First-principles data

HSE03 run on Ba4SbTe2I (P2) (remark: doubtful: it includes the strain energy of another functional's geometry) finished: configurational energy (I4/mmm ordering taken as zero) = -2.906 meV per atom
PET-MAD-S 1.6 (machine-learned potential) run on Au2Cu (Cmmm) finished: configurational energy (I4/mmm ordering taken as zero) = 27.66 meV per atom